{"formula": "LiYI4", "sg": "P2/m", "xc": "r2SCAN+D3(BJ)", "remark": "doubtful", "electron effective mass [electron masses]": 0.77}
{"formula": "trigonal AlB5P4As2", "sg": "#156", "case": "neutral boron vacancy (VB) (site 3 of 5), calculated in a cell of 36 atoms", "xc": "r2SCAN", "computed widest gap near the Fermi level [eV]": 0.453, "computed gap between filled and empty levels [eV]": 0.000}